Calculated properties

Pt₂W, (010) film, thickness ≈ 8 Å, Pd substituted for the outermost Pt | DFT-r2SCAN | calculated bandgap: 0.0 eV
LiTaRuSi (space group F-43m) | DFT-HSE06 | calculated bandgap: 1.1 eV